Within LDA, Sc3In3GaN7 (R3m) (remark: doubtful: it includes the strain energy of another functional's geometry) is found to have a ΔE_f of -1.02 eV per atom.
Experimentally, MgMoO4 (C2/m) has a formation enthalpy of -329.9 kcal/mol (298 K). MgMoO4 (C2/c) was studied in r²SCAN+D3(BJ), where its ΔE_f equals -2.42 eV per atom.
CuHg2InSe4 (I-42m) was studied in BLYP+D3(BJ), where its ΔE_f equals -0.30 eV per atom.
Within MACE-MPA-0 (machine-learned potential), AlPdTi (P63/mmc) is found to have a ΔE_f of -0.68 eV per atom.